[r2SCAN+rVV10] K₂CeI₄Cl₂ in C2/m: mean K Bader volume = 24.7 Å^3, mean Ce Bader volume = 19.1 Å^3, mean I Bader volume = 51.6 Å^3, mean Cl Bader volume = 35.1 Å^3
[r2SCAN] HoPdGe in Pmmn: mean Ho Bader volume = 15.9 Å^3, mean Pd Bader volume = 21.4 Å^3, mean Ge Bader volume = 19.9 Å^3
[r2SCAN+rVV10] BaSr₂Po₃ in P3̄m1: mean Ba Bader volume = 29.9 Å^3, mean Sr Bader volume = 21.6 Å^3, mean Po Bader volume = 58.6 Å^3
[r2SCAN] Ca₃Y₃Ni₄ in Amm2: mean Ca Bader volume = 16.3 Å^3, mean Y Bader volume = 21.6 Å^3, mean Ni Bader volume = 28.8 Å^3
[r2SCAN+rVV10] C₁₀H₈ClN₃O₂ in P1̄: mean C Bader volume = 9.1 Å^3, mean H Bader volume = 6.2 Å^3, mean O Bader volume = 16.2 Å^3, mean N Bader volume = 14.2 Å^3, mean Cl Bader volume = 32.1 Å^3
[r2SCAN+rVV10] LaY₂AcSe₄ in P2/m: mean La Bader volume = 24.6 Å^3, mean Y Bader volume = 16.0 Å^3, mean Ac Bader volume = 26.9 Å^3, mean Se Bader volume = 32.1 Å^3
[r2SCAN] Rh₄Ir₃Cu in C2/m: mean Rh Bader volume = 13.4 Å^3, mean Ir Bader volume = 15.1 Å^3, mean Cu Bader volume = 10.2 Å^3
[r2SCAN+rVV10] (O2)AuF6 in P-1: mean Au Bader volume = 11.2 Å^3, mean O Bader volume = 10.6 Å^3, mean F Bader volume = 13.5 Å^3
[r2SCAN+rVV10] C₄H₄BrKN₂O₃ in P2₁/c: mean K Bader volume = 20.2 Å^3, mean C Bader volume = 5.6 Å^3, mean O Bader volume = 18.5 Å^3, mean N Bader volume = 14.3 Å^3, mean H Bader volume = 4.0 Å^3, mean Br Bader volume = 40.5 Å^3
[r2SCAN] Rh₂PdGe₂ in P4/mbm: mean Rh Bader volume = 15.5 Å^3, mean Pd Bader volume = 16.6 Å^3, mean Ge Bader volume = 12.4 Å^3
[r2SCAN+U] BaCoO3 in Cmcm: mean Ba Bader volume = 24.2 Å^3, mean Co Bader volume = 7.6 Å^3, mean O Bader volume = 14.6 Å^3
[r2SCAN+rVV10] Rb₄AuBr₇ in C2/m: mean Rb Bader volume = 29.1 Å^3, mean Au Bader volume = 27.4 Å^3, mean Br Bader volume = 40.4 Å^3
[r2SCAN+U] Ni₃Sb(PO₄)₄ in Pm: mean Ni Bader volume = 8.8 Å^3, mean Sb Bader volume = 9.1 Å^3, mean P Bader volume = 2.8 Å^3, mean O Bader volume = 13.7 Å^3
[r2SCAN+rVV10] bismuth-IV: mean Bi Bader volume = 31.7 Å^3
[r2SCAN+U] MgVO₃ in Cmcm: mean Mg Bader volume = 5.0 Å^3, mean V Bader volume = 8.0 Å^3, mean O Bader volume = 17.9 Å^3
[r2SCAN+U+rVV10] Rb₂WCl₄F₂ in C2/m: mean Rb Bader volume = 26.2 Å^3, mean W Bader volume = 12.3 Å^3, mean Cl Bader volume = 29.3 Å^3, mean F Bader volume = 16.3 Å^3
[r2SCAN] LaMg₄Ga₂ in P4₂/mnm: mean La Bader volume = 26.1 Å^3, mean Mg Bader volume = 10.4 Å^3, mean Ga Bader volume = 45.8 Å^3
[r2SCAN] BaAuIn₂ in Cmcm: mean Ba Bader volume = 29.3 Å^3, mean Au Bader volume = 28.7 Å^3, mean In Bader volume = 28.5 Å^3
[r2SCAN] Sr2ZnSi in Amm2: mean Sr Bader volume = 23.1 Å^3, mean Zn Bader volume = 33.7 Å^3, mean Si Bader volume = 39.0 Å^3
[r2SCAN] LiMnP in P4/nmm: mean Li Bader volume = 3.9 Å^3, mean Mn Bader volume = 12.6 Å^3, mean P Bader volume = 30.9 Å^3
[r2SCAN] Fe₂Pd₈Pt in Immm: mean Fe Bader volume = 10.3 Å^3, mean Pd Bader volume = 16.0 Å^3, mean Pt Bader volume = 17.1 Å^3
[r2SCAN] Pd₆PtAg₂ in C2/m: mean Pd Bader volume = 15.2 Å^3, mean Pt Bader volume = 17.0 Å^3, mean Ag Bader volume = 15.3 Å^3
[r2SCAN] La₆Ni₃Ag in P2₁/m: mean La Bader volume = 29.8 Å^3, mean Ni Bader volume = 24.8 Å^3, mean Ag Bader volume = 34.3 Å^3
[r2SCAN+U] Na2PbNpI8 in P2/m: mean Na Bader volume = 10.7 Å^3, mean Pb Bader volume = 27.6 Å^3, mean Np Bader volume = 21.5 Å^3, mean I Bader volume = 54.8 Å^3